r2SCAN ΔSCF predicts that a Ga atom (neighbours O at 1.83, 1.86, 1.88 and 1.95 Å; nearest metal Ga at 2.96 Å; 2.15 Å from the defect) at an O vacancy (charge +2; the missing O was bonded to 1 In, 2 Ga and 1 Zn; nearest metals Ga at 2.1 Å, In at 2.2 Å, Ga at 2.3 Å, Zn at 2.4 Å and Ga at 3.6 Å) in amorphous InGaZnO₄ quenched at 270 K/ps (remark: not checked against measurements; a learned potential made the glass; without the cell's charged background, about 0.2 eV higher per unit of positive charge) has a core-level Ga 2p binding-energy shift (relative to its element's mean in the defect-free film) of 0.93 eV.